DFT results

Crystal; Space group; Case; Theory; Average DOS within approximately ±0.2 eV of the Fermi level [states/eV per atom]
Ba₄Zn₂In (101̄1); R3̄m, #166; film 14.6 angstroms in thickness; BEEF-vdW; 1.018
W₂RuPt (100); I4/mmm, #139; film 5.8 angstroms in thickness; hybrid DFT (HSE06); 0.700